DFT results

| formula | system | functional | remark | result |
|---|---|---|---|---|
| H_i in the interfacial region of Si₃N₄ on Si(001) | 0.4 Å into the amorphous Si3N4 from interface 1, bonded to 1 N at charge +1, bonded to 1 Si at charge -1 | HSE06 hybrid DFT | one site in one model; a metastable level; its rebonding leaves an atom further out short of a bond; this method missed its lab check; includes rebonding | ε_vert(0→-1) − EV(Si) 1.31 eV; relaxation energy after the vertical transition from charge 0 to -1 0.97 eV; offset ΔQ of the potential energy minima in the configuration coordinate diagram, 0/-1 6.9 amu^½ Å |
| Si vacancy near the SiO₂/Si(111) interface | 3.8 Å into the Si from interface 2, at a site bonded to 4 Si | HSE06 hybrid DFT | one site in one model; one charge is only metastable; a nearby site is lower; a lower state of another sort isn't counted; includes a wider rearrangement of the stack; the defect moves or rebonds away from this site; this method missed its lab check; includes rebonding | ε_vert(+1→0) − EV(Si) 0.21 eV; relaxation energy after the vertical transition from charge +1 to 0 0.55 eV; offset ΔQ of the potential energy minima in the configuration coordinate diagram, +1/0 12.9 amu^½ Å |